crystal, symmetry, system, method, remark, ¹¹⁵In nuclear quadrupole coupling constant [MHz], net unpaired spin inside the atomic Voronoi polyhedron [electrons]
monoclinic InGaZnO4 (IGZO), P2/m, "tungsten substitutional on gallium, Ga and Zn ordered in rows, charge +1, spin 1, about Cs symmetry, nucleus: In with 6 O at 2.14 to 2.23 Å, 3.69 Å from the atom with the most spin, mean of 2 alike", DD-PBE0 on HSE06 geometries, -, 153, 0.007
cubic indium oxide, -, "zirconium–oxygen complex (Zr_In–O_i), charge 0, spin 1/2, on the In site with 6 O at a mean 2.19 Å, about C1 symmetry, nucleus: In with 6 O at 2.13 to 2.27 Å, 3.11 Å from the atom with the most spin", r2SCAN on HSE06 geometries, this charge is never the stable one, 161, -0.003